r²SCAN+U run on nickel hafnium oxide NiHf₂O₅ (Pc, no. 7) finished: calculated min. direct gap = 3.79 eV